PBE predicts that Mg<sub>6</sub>S<sub>3</sub>Te<sub>2</sub>Se (P31m, No. 157) (remark: without LO-TO splitting) has a highest phonon wavenumber at q = 0 (without LO–TO splitting) of 331 cm^-1.